Computed values

formula, space group, method, result
Cr1 S3 Th1, Pnma, r2SCAN meta-GGA, VB1–VB2 splitting in the spin channel of the VBM 0.00 eV
CsMo3I3Cl4, P-31c, r2SCAN+U+rVV10 shifted to the HSE06 gap, direct absorption onset at α = 1 μm⁻¹ 3.53 eV; computed excess of the optical onset over the energy gap 0.02 eV; direct absorption onset at α = 10 μm⁻¹ 3.70 eV; direct absorption coefficient at 589 nm 0.00 per μm; photovoltaic efficiency limit of a 0.5 μm film from direct optical transitions 1.1 %